Computed values

B1 MgO, Tc substitutional on Mg (Tc_Mg), charge +3, spin 1, about D4h symmetry, nucleus: Mg with 6 O at 2.03 to 2.18 Å, 3.06 Å from the atom with the most spin, mean of 8 alike / DD-PBE0 on HSE06 geometries / CQ(²⁵Mg) -2.87 MHz / spin density integrated over the atom's Voronoi cell 0.002 electrons
C (Fd3̄m), substitutional Mg impurity complexed with a substitutional Sn impurity (Mg_C–Sn_C), in its lowest form at each charge / hybrid DFT (HSE06) / defect level E(+1/0) − Ev, hydrostatic strain with ΔV/V₀ = -1.5% 0.779 eV / defect level E(+1/0) − Ev, hydrostatic strain with ΔV/V₀ = +1.5% 0.756 eV / charge transition level ε(+1/0) relative to the VBM at -2% biaxial strain in the (001) plane, most favorable defect orientation 0.724 eV / charge transition level ε(+1/0) relative to the VBM at +2% biaxial strain in the (001) plane, most favorable defect orientation 0.548 eV / (+1/0) charge transition level above the VBM at -1% strain under uniaxial stress along [110], most favorable defect orientation 0.720 eV / (+1/0) charge transition level above the VBM at +1% strain under uniaxial stress along [110], most favorable defect orientation 0.725 eV
reaction Al(CH3)2Cl* → Al(CH3)2* + Cl* on Al-terminated θ-CuAl2(001) precovered with 2.2 Me-amd per nm², 1.83 nm² cell, Me-amd: N,N'-dimethylacetamidinate / RPBE//rev-vdW-DF2 (remark: the layer has a lower arrangement that the search missed; counts from the reactant's rearranged layer; the top may be too high, as its layer is in a higher form than the reactant's) / apparent activation energy relative to the gas-phase reactant 0.48 eV
amorphous Al2O3 between W(110) electrodes with 6.2 more O per nm², W atom (bonded to 2 O at 2.06 to 2.14 Å, 1 N at 2.13 Å and 6 W at 2.69 to 3.24 Å; bonded to the added N; in the electrode's outer plane) at N on O's site (1.2 Å outside the electrode's outer plane) in a stack / LAK ΔSCF on r2SCAN geometries (remark: atoms' shifts narrowly missed their lab check; one small model of the interface; the stack has a lower, rebuilt form) / W 4f7/2 XPS peak position in binding energy (EF = 0, calibrated to one measured peak) 31.69 eV / W 4f CLS vs. the average BE in the defect-free electrode interior 0.50 eV
amorphous Ga₂O₃ (a-Ga₂O₃), Ga atom (bonded to 4 O; 3.95 Å from the defect) at an O vacancy holding one H (charge +1; as H on metal; the missing O was bonded to 3 Ga; nearest metals Ga at 1.7 Å, Ga at 1.9 Å, Ga at 2.8 Å, Ga at 2.9 Å and Ga at 3.2 Å) / DFT (r2SCAN) (remark: not checked against measurements; a learned potential made the glass; without the cell's charged background, about 0.2 eV higher per unit of positive charge; with the core hole its sign may differ) / initial-state contribution to the Ga 1s binding energy shift from the average over Ga atoms in the defect-free film 0.29 eV / initial-state Ga 1s core-level binding energy shift relative to the same atom in the defect-free structure 0.15 eV
HfN (Fm-3m), Rh migration by the vacancy mechanism, on Hf's site, paired with a vacancy of Hf / RPBE on r2SCAN geometries (remark: the same calculation in r2SCAN missed its lab check) / Q at fixed vacancy concentration 2.61 eV
bulk solid phase of ScF₃ (Pm-3m), etch reaction ScF3(s) + 3 Hacnac(g) → Sc(acnac)3(g) + 3 HF(g) (acnac = 4-iminopent-2-en-2-olate) / rev-vdW-DF2//r2SCAN+rVV10 (remark: only r2SCAN+rVV10 has a lab check's verdict) / ΔE_rxn per atom removed (overall reaction) 3.18 eV
Co (P63/mmc), C migration by the interstitial mechanism, ferromagnetic, in the slowest direction, along [001] / r2SCAN + harmonic transition-state theory on rescaled RPBE geometries and vibrations (remark: the same calculation in RPBE missed its lab check on diffusivities; this functional tends to overestimate metals' moments) / log₁₀[D(100 °C)/(m² s⁻¹)] -30.8 / log₁₀[D(400 °C)/(m² s⁻¹)] -19.7 / log₁₀[D(800 °C)/(m² s⁻¹)] -14.6 / diffusion Ea (local Arrhenius slope, 400 °C) 1.84 eV / log10 D0 (D0 in m²/s, T = 400 °C) -6.0
a layer of atomic F on the Si-terminated NiSi2(111) surface, 5.9 F atoms/nm² / RPBE on rescaled rev-vdW-DF2 geometries (remark: the same calculation in rev-vdW-DF2 missed its lab check on pure metals) / reaction energy per F atom for HF(g) → F* + ½ H₂(g), negative if exothermic -1.16 eV
reaction Rh(C2H4)2(acac)* → Rh(C2H4)2* + acac* on Rh(111) precovered with 10.2 H per nm², 1.57 nm² cell, acac: acetylacetonate / r2SCAN+rVV10//rev-vdW-DF2 (remark: the same calculation in rev-vdW-DF2 missed its lab check on clean surfaces' barriers; any barrier to entering the layer is left out; the slab's lower magnetic state isn't used) / apparent activation energy relative to the gas-phase reactant -2.16 eV
bare (1̄11) surface of monoclinic HfO₂, F atom (bonded to Hf of the surface) of reacted SiMe3F (split into C3H9Si (on O) and F (on Hf)), coverage 0.76 per nm² / r2SCAN ΔSCF on r2SCAN+rVV10 geometries (remark: its lab check passed, but had no case like this; other products may be lower) / EB(F 1s) (adsorbate-free surface E_vac = 0, calibrated to one experimental line) 689.18 eV
a bilayer of GaSe-type Ga2SSe (S-Ga-Ga-Se from the bottom) on HfS2 sliding from AbC AbbA to AbC BccB stacking, sites lettered from the bottom, anions in capitals, strained to a common lattice / HSE06-D3(BJ) on r2SCAN+rVV10 geometries (remark: not checked against measurements) / change in electrostatic potential difference across the slab (vacuum above minus vacuum below) -1.7 mV / switchable 2D polarization (half the absolute change in out-of-plane dipole moment per unit area) 0.008 pC/m
IrCl₃ adsorbed on Si-terminated IrSi(011) (axes b < a < c) carrying 7.6 preadsorbed Cl per nm², 1.57 nm² cell / r2SCAN+rVV10//rev-vdW-DF2 (remark: a rough estimate, and no saddle; the path's top lies elsewhere) / E_barrier for adlayer penetration, from the gas phase 2.61 eV
precursor complex in the gas-phase ligand metathesis of TaH₂F₃ with BH₃ giving TaH₃F₂ and BH₂F, singlet / r2SCAN-D4//ωB97X-D3(BJ) (remark: not checked against measurements) / enthalpy relative to the separated reactants at 298 K -196.3 kJ mol⁻¹
hexagonal GaN, Ga vacancy defect complexed with the F interstitial (Vac_Ga–Fᵢ), net spin 0 μB at charge -2 and 1 μB at charge -3 / DD-r2SCAN (remark: a lower electronic state was found; one charge is never the lowest (negative U); one vibration describes it poorly; such barriers missed their lab check, and real ones can be far lower) / classical barrier to electron trapping by the defect in charge state -2, from configuration-coordinate curves 0.78 eV
rock-salt MgO with 2 Al on Mg sites and 1 Mg vacancy in a 16-formula-unit supercell, lowest arrangement found, stress-free, space group I4/mmm / HSE06 on r2SCAN+rVV10 geometries (remark: not checked against measurements) / computed energy band gap 6.8 eV
amorphous 1:4:1 indium-gallium-zinc oxide, O atom (bonded to 3 Ga; 2.69 Å from the defect) at an O vacancy holding one H (charge +1; as H on metal; the missing O was bonded to 1 In, 2 Ga and 1 Zn; nearest metals Ga at 1.8 Å, Zn at 2.1 Å, Ga at 2.3 Å, In at 2.4 Å and Ga at 3.5 Å) / DFT (r2SCAN) (remark: such values missed their lab check; a learned potential made the glass) / ¹⁷O QCC (C_Q) 4.89 MHz / η (EFG) 0.67
intermetallic CoAl (Pm3̄m), under a constant hydrostatic tension of 2 GPa, in tension along [111], other stresses relaxed, stress and strain counted from the hydrostatic state / DFT (r2SCAN) (remark: run without spin, though a magnetic state lies lower at the highest stress) / interatomic distance of the most elongated Co-Al neighbor pair at 27.5% strain in tension 3.124 Å / interatomic distance of the most elongated Co-Al neighbor pair at 30% strain in tension 3.185 Å / interatomic distance of the most elongated Co-Al neighbor pair at 32.5% strain in tension 3.247 Å
SiH₃CH₃* → SiH₂CH₃* + H* on the Si-terminated NbSi₂(101̄2) surface with 7.8 CH₃/nm² preadsorbed, 1.53 nm² cell / r2SCAN+rVV10//rev-vdW-DF2 (remark: the same calculation in rev-vdW-DF2 missed its lab check on clean surfaces' barriers; the barrier may be far too high, as the path may not begin at the reactant's lowest pose; the surface itself rearranges; the layer rearranges into a higher form than its reference, and a lower one may exist; may include a further rebuilding of the surface; any barrier to entering the layer is left out) / apparent activation energy relative to the gas-phase reactant 0.03 eV
H/3C-SiC(001)-2×1, neutral N atom on Si's site, 1.52 nm² cell / r2SCAN+rVV10 (remark: this method missed its lab check; includes a rearrangement of the surface; the dopant has lost some of that site's bonds) / ΔE_seg (L9 → L1, surface layer), <0 favourable -3.13 eV / E_seg(9→3), inter-row site, negative = favourable 0.18 eV / layer-9-to-layer-3 segregation energy, beneath-dimer-row position, negative values favour segregation -0.79 eV
inward diffusion of N at the Si-terminated tetragonal WSi2(112) surface, 1.2 N atoms/nm², from its most stable site up to 2.15 Å deep to that 2.15 to 4.3 Å deep / r2SCAN+rVV10 on rescaled rev-vdW-DF2 geometries (remark: not checked against measurements; not the effective barrier, as the route passes a lower minimum that would trap the atom) / energy of the saddle point relative to the starting site, without zero-point energy 1.28 eV
silanol-terminated SiO₂ (α-cristobalite, (101) face) with 4.9 single ≡Si–OH sites per nm², C atom (in C16H42N4Zr; bonded to 2 H, N and C; one of 8 alike) of reacted Zr(NEt2)4 (turned into C16H42N4Zr (with H2 from the slab, on O)), coverage 0.61 per nm² / HSE06 ΔSCF on r2SCAN+rVV10 geometries (remark: not checked against measurements; other products may be lower) / core-level C 1s binding-energy shift (relative to C bonded to 2 H, N and C in gaseous Zr(NEt2)4, a mean over 8 such atoms) 1.00 eV
gaseous TiCl3(Me-amd), name: trichloro(N,N'-dimethylacetamidinato)titanium / PBE0-D3(BJ)//ωB97X-D3(BJ) (remark: not checked against measurements) / ionisation energy (vertical) 8.57 eV / IP_ad 8.02 eV / E(neutral) − E(anion) with both at the neutral equilibrium geometry 1.57 eV / adiabatic electron affinity 2.06 eV / anion vertical electron detachment energy (VEDE) 2.53 eV
HfO₂:(Sr,Nb) in the polar Pca2₁ phase, on 6.25% and 12.5% of cation sites respectively, stress-free, one quasi-random Hf26Nb4Sr2O64 cell, uniform polarization reversal with the polar and spacer layers swapping roles / r2SCAN+rVV10 (remark: this method missed its lab check; real films switch at far lower fields) / intrinsic Ec from the steepest slope of the path (forward) 10.0 MV/cm / intrinsic coercive field from the maximum slope of the switching path, backward 8.6 MV/cm